Calculated properties

- Hf2NbIn (space group P4/mmm): r²SCAN+rVV10 enthalpy of formation -0.19 eV/atom